DFT results

Calculations on a neutral Pt vacancy (11-fold site) in Ti3Pt2Pd3Si8 (space group Pm) (32-atom cell) with optB86b-vdW yield an electronic DOS in a window of about ±0.4 eV centered on the Fermi energy of 0.513 states/eV per atom. With PBE+D3(BJ), we obtain for a neutral vacant Se site in TiSnS₃Se (space group #156) (supercell of 24 atoms) a mean outward displacement of first-shell atoms from the defect site of -0.055 Å and a maximum change in position of a host atom of 0.608 Å. With LDA, we obtain for the (11-20) facet of iron palladium (space group #166) (6.8 Å slab) an E_vac − E_F of 4.47 eV. With PBEsol, we obtain for the (10-10) facet of mercury selenide (space group #154) (12.4 Å slab) a conduction band minimum below the vacuum level of 4.46 eV. With LDA, we obtain for a substitutional Cl impurity at the Se site (site 1 of 2) in Cu₂In₂SSe₃ (space group #5) (16.7% Cl doping) a lattice constant a of 12.87 Å, a lattice parameter b of 5.626 Å, a c-axis length of 5.668 Å, a doped-site bond distance d_avg, averaged over the 4 nearest neighbours of 2.597 Å and a per-atom volume change ΔV/V_0 of 1.197 %. Calculations on the (001) facet of Fe₂Pt₃Ni (space group #10) (6.6 Å slab) with PBE yield a magnetic moment of 1.36 μB/atom. With r2SCAN, we obtain for BaHg (space group #221) an electronic DOS in a window of about ±0.2 eV centered on the Fermi energy of 0.664 states/eV per atom and an average band velocity magnitude at E_F of 7.118 10⁵ m/s. Calculations on Zr substituting for Ta in TaSiAs (space group P4/nmm) (12.5% Zr) with LAK yield an electronic DOS in a window of about ±0.4 eV centered on the Fermi energy of 0.230 states/eV per atom. Calculations on a free-standing 2D crystal of ordered AlSe₀.₅S₀.₅ with LDA (remark: doubtful) yield a harmonic average of the effective mass of holes over crystal directions of 2.894 mₑ. Calculations on the (110) facet of ordered Sn₀.₂₅Si₀.₂₅Ge₀.₅ (space group #122) (8.4 Å slab, dangling bonds saturated with H) with LDA yield an IP of 4.38 eV. With PBEsol, we obtain for Mn₂Fe₃ (space group #12) an electronic DOS in a window of about ±0.2 eV centered on the Fermi energy of 1.261 states/eV per atom, a spin polarization near E_F of 50.32 % and a maximum spin magnetic moment on a single atom of 2.066 μ_B. With GLLB-SC, we obtain for YBiI6 (space group R3) a harmonic average of the effective mass of holes over crystal directions of 2.496 mₑ. With WC, we obtain for neutral interstitial K in KLiTa₂O₆ (space group #146) (30-atom simulation cell, with respect to the elemental phases) (remark: doubtful: it includes the strain energy of another functional's geometry) a defect formation energy of -0.16 eV. With MACE-MPA-0 (machine-learned potential), we obtain for RuNiAl₂ (space group #123) a formation enthalpy of -0.70 eV per atom. Calculations on a neutral vacant Na site in sodium bromide (space group #166) (+1.5% biaxial strain in the (111) plane, 32-atom supercell) with PBE yield a mean outward displacement of first-shell atoms from the defect site of 0.117 Å and a maximum change in position of a host atom of 0.118 Å. Calculations on a (0001)-oriented film of aluminum nitride (thickness ≈ 15 Å) with PBE yield a conduction band minimum below the vacuum level of 1.99 eV. Calculations on In₄BrClI₂ (space group #8) with PBE (remark: doubtful) yield a harmonic average of the effective mass of holes over crystal directions of 0.271 mₑ. With SCAN, we obtain for a neutral vacant Si site (site 4 of 5) in GeSi₅ (space group #156) (24-atom supercell, Ge-rich conditions) (remark: doubtful: it includes the strain energy of another functional's geometry) a defect formation energy of 3.71 eV. With PBE, we obtain for a neutral vacant Zn site in zinc-blende ZnO (supercell of 32 atoms) (remark: doubtful: the moment doesn't fit the electron count, so bands are partly filled on this k-mesh) a total magnetization of the cell of 1.326 μ_B and a maximum spin magnetic moment on a single atom of 0.159 μ_B. Calculations on a substitutional Ti impurity at the Sc site (site 1 of 2) in Sc₂In₃AlN₆ (space group #156) (1 of 6 replaced) with rev-vdW-DF2 yield a calculated max. energy gap near E_F of 0.741 eV and a calculated gap between the highest occupied and lowest unoccupied levels of 0.000 eV. Calculations on the (11-20) facet of rhombohedral antimony (8.8 Å slab) with PBE yield an E_vac − E_F of 4.32 eV. As measured, Sb (R-3m) has a work function of 4.55 eV (polycrystal, preferred literature value). Calculations on a free-standing 2D crystal of zinc chloride (space group #166) (layer count 4) with r2SCAN+rVV10 yield a conduction band minimum below the vacuum level of 3.21 eV. With PBE, we obtain for a free-standing 2D crystal of HfZrP₂Cl₂ (space group #6) (thickness 1 layer) (remark: doubtful) a conduction band minimum below the vacuum level of 4.74 eV. With r2SCAN, we obtain for neutral antisite C on the Si sublattice in C₄Si (space group #166) (supercell of 70 atoms) a mean outward displacement of first-shell atoms from the defect site of -0.185 Å and a maximum change in position of a host atom of 0.193 Å. With PBE+D3(BJ), we obtain for a neutral vacant S site (next to 1 Si and 2 Sn) in SnSiS₂Se₂ (space group #6) (supercell of 24 atoms) a mean outward displacement of first-shell atoms from the defect site of 0.041 Å and a maximum change in position of a host atom of 0.709 Å. With LDA, we obtain for a substitutional S impurity at the Se site in chalcopyrite silver gallium selenide (space group #122) (1 of 16 replaced) (remark: doubtful: it includes the strain energy of another functional's geometry) a substitution energy of -0.37 eV. With PBEsol+D3, we obtain for a neutral interstitial Cu atom in t-selenium (27-atom simulation cell, with respect to the elemental phases) (remark: doubtful) a defect formation energy of 1.39 eV. Calculations on the (111) facet of antifluorite magnesium germanide (space group #225) (3.7 Å slab) with r2SCAN yield a mean nearest-neighbour distance of 2.705 Å, a distance between the top and bottom atomic planes of the slab of 1.535 Å and a smallest interatomic separation of 2.705 Å. With PBEsol, we obtain for the (11-20) surface of Si2CGe (space group R3m) (8.4 Å film) an E_vac − E_F of 4.44 eV. With PBEsol, we obtain for neutral antisite Ag on the S sublattice in lanthanum silver oxysulfide (space group #129) (supercell of 32 atoms) a mean outward displacement of first-shell atoms from the defect site of -0.009 Å and a maximum change in position of a host atom of 0.103 Å. With vdW-DF-C09, we obtain for MnCo₄Ni₃ (space group #115) an electronic DOS in a window of about ±0.4 eV centered on the Fermi energy of 1.182 states/eV per atom, a spin polarization near E_F of -23.39 % and a maximum spin magnetic moment on a single atom of 2.803 μ_B. Calculations on the (0001) facet of Al₂Cu (space group #164) (12.4 Å slab) with PBEsol yield an electronic DOS in a window of about ±0.2 eV centered on the Fermi energy of 0.426 states/eV per atom.